{"compound": "GaAl₂P₃", "space_group": "P3m1, No. 156", "system": "at 1.5 GPa", "method": "HSEsol", "computed band gap [eV]": 2.12}